At the r2SCAN-D4//ωB97X-D3(BJ) level, the gas-phase electron-impact dissociative ionization Si(NCO) + e⁻ → Si⁺ + NCO + 2e⁻ (remark: not checked against measurements) shows a thermodynamic energy threshold E_thr at 0 K of 12.95 eV. At the ωB97M-V//ωB97X-D3(BJ) level, the gas-phase ion-pair formation e⁻ + BMe2 → BMe⁺ + CH3⁻ + e⁻ (remark: not checked against measurements) shows a thermodynamic energy threshold E_thr at 0 K of 11.86 eV. At the PBE0-D3(BJ)//ωB97X-D3(BJ) level, the gas-phase ion-pair formation e⁻ + Cu(acac)(NCMe) → Cu(acac)⁻ + MeCN⁺ + e⁻ (NCMe: acetonitrile, acac: acetylacetonato) (remark: not checked against measurements) shows a thermodynamic energy threshold E_thr at 0 K of 12.61 eV. At the PBE0-D3(BJ)//ωB97X-D3(BJ) level, the appearance of H⁺ from gaseous GeH(GeH₃) under electron impact (co-products: Ge(GeH₃) + 2 e⁻) (remark: not checked against measurements) shows a thermodynamic energy threshold E_thr at 0 K of 16.42 eV.